DFT results

| formula | space group | system | functional | density of states N(E) averaged over approximately E_F ± 0.2 eV [states/eV per atom] | maximum local spin moment [μB] | E(ε) − E(0) [meV atom⁻¹] | average in-plane stress (tensile positive) [GPa] |
|---|---|---|---|---|---|---|---|
| Ag3CuRu2 intermetallic | #38 | ε_biax = +1.5% in the (001) plane, all other strains zero | PBEsol | 1.193 | 0.000 | 8.052 | 5.734 |